Task: estimate the CHGNet 0.3.0 (machine-learned potential) result for monoclinic Nb₂CdO₆ in C2/m.
Answer: compression modulus 82 GPa

Task: estimate the PET-OMAD-S (machine-learned potential) result for tetragonal Zr₄CN in I-4m2.
Answer: compression modulus 153 GPa

Q: What does PBEsol give for cubic PtZnAs in F-43m?
A: The compression modulus is 135 GPa.

Task: estimate the MACE-MPA-0 (machine-learned potential) result for monoclinic Ba₂Sb₂Se₅ in P2₁/c.
Answer: compression modulus 21 GPa

Task: estimate the PBEsol result for Ag3Au3O4 in R-3m.
Answer: compression modulus 60 GPa

Q: What does PBEsol give for tetragonal PdCaSiN in P4/nmm?
A: The compression modulus is 120 GPa.

Task: estimate the PBEsol result for Ba2SrNiO4 in C2/c.
Answer: compression modulus 83 GPa

Task: estimate the MACE-MPA-0 (machine-learned potential) result for WMoIrAl in F-43m.
Answer: compression modulus 311 GPa

Q: What does rev-vdW-DF2 give for ZnSiN2 in R3m?
A: The compression modulus is 175 GPa.

Q: What does LDA give for RbMgH2F in P4/mmm?
A: The compression modulus is 52 GPa.

Task: estimate the PET-OMat-S (machine-learned potential) result for rhombohedral Zn₂CdMg₂S₅ in R3m.
Answer: compression modulus 59 GPa

Task: estimate the PBEsol result for hexagonal AlGaAu₂Zr₂ in P-6m2.
Answer: compression modulus 138 GPa

Task: estimate the PBEsol result for trigonal Lu₃Sb₂S in P-3m1.
Answer: compression modulus 77 GPa

Q: What does SevenNet-l3i5 (machine-learned potential) give for orthorhombic Al₂PNbO₈ in Cmmm?
A: The compression modulus is 205 GPa.

Q: What does PET-OMAD-S (machine-learned potential) give for KIrS2 in R3m?
A: The compression modulus is 74 GPa.

Task: estimate the LDA result for rhombohedral Li₃Cs₃Sb₂ in R-3m.
Answer: compression modulus 15 GPa

Q: What does r²SCAN give for triclinic Lu₄Se₅S in P-1?
A: The compression modulus is 53 GPa.

Task: estimate the PBEsol result for monoclinic HfGeO₄ in C2/m.
Answer: compression modulus 150 GPa
Experimentally, HfGeO4 (I41/a) has a bulk modulus of 242 GPa.

Q: What does HSE06 give for cubic CoPtSi in F-43m?
A: The compression modulus is 224 GPa.

Task: estimate the MACE-MPA-0 (machine-learned potential) result for hexagonal InNi₂Zr in P6₃/mmc.
Answer: compression modulus 136 GPa

Task: estimate the PBEsol result for tetragonal ZnAu₂Sc₃ in P4/mmm.
Answer: compression modulus 103 GPa

Task: estimate the PBEsol result for hexagonal InTi₃N₂ in P6₃/mmc.
Answer: compression modulus 180 GPa

Task: estimate the PBEsol result for rock-salt ThN in Fm-3m.
Answer: compression modulus 193 GPa
As measured, ThN (Fm-3m) has a bulk modulus of 175 GPa (NaCl-type, synchrotron XRD).

Task: estimate the PBEsol result for tetragonal PdBaGeSi₂ in I4mm.
Answer: compression modulus 86 GPa

Q: What does HSE06 give for tetragonal HfFe₄Si₃ in P4/mmm?
A: The compression modulus is 260 GPa.

Q: What does Stillinger-Weber (force field) give for Cd5ZnSe3STe2 in Cm?
A: The compression modulus is 54 GPa.

Q: What does PBEsol give for EuPtSn2Si in I4mm?
A: The compression modulus is 85 GPa.

Task: estimate the PBEsol result for rhombohedral Sc₂SbS in R3m.
Answer: compression modulus 81 GPa

Q: What does PBEsol give for monoclinic Au₄Sr₃Ba₅ in Cm?
A: The compression modulus is 14 GPa.

Task: estimate the PBEsol result for tetragonal Sn₂PtFeNb₂ in I-42d.
Answer: compression modulus 174 GPa

Q: What does PET-MAD-S 1.6+D3(BJ) (machine-learned potential) give for rhombohedral Ir₄Se₃SF₄ in R3m?
A: The compression modulus is 52 GPa.

Q: What does MACE-MPA-0 (machine-learned potential) give for Pr2Mn4Si3Ge in Amm2?
A: The compression modulus is 90 GPa.